Calculated properties

With r²SCAN+D3(BJ), we obtain for TaNbS4 [P-3m1] (under biaxial strain of +1% in the (0001) plane) a cell volume per atom of 20 Å³ per atom.
With DFT-HSE06, we obtain for Rb2KCu3Bi2 [R-3m] a calculated Eg^dir of 1.815 eV and a median energy of optical transitions of 3.505 eV.
With optB88-vdW, we obtain for alpha-CdP2 a hole eff. mass (directional harmonic avg.) of 0.539 m₀.
Calculations on Rh5Sn3 [Cmmm] (-3.6% biaxial strain in the (001) plane) with SCAN yield a density of states N(E) averaged over approximately EF ± 0.2 eV of 0.574 states/eV per atom.
Calculations on AgGaTe2 [P-4m2] with vdW-DF3-opt2 yield a calculated band gap of 0.0 eV. Experimentally, AgGaTe2 (chalcopyrite, I-42d) has a band gap of 1.32 eV (direct).
Calculations on YbH4P2 [I41/amd] with MS0 (remark: 4f levels left out) yield a calculated Eg^dir of 2.540 eV.
Calculations on Ir2PbB2 [I4/mmm] (same cell size and shape as Ir2GaB2) with DFT-r2SCAN yield an average nearest-neighbor distance of 2.205 Å and a mean distance between the lead site and the 8 closest atoms of 2.720 Å.
Calculations on Os4FeGa5 [P4/mmm] (under biaxial strain of -1.6% in the (110) plane) with PBEsol+DMFT yield a largest long-lived d-shell local moment in the paramagnetic state of 0.833 Bohr magnetons, a largest instantaneous d-electron local moment of 1.893 Bohr magnetons and a mass enhancement m*/m of 1.357.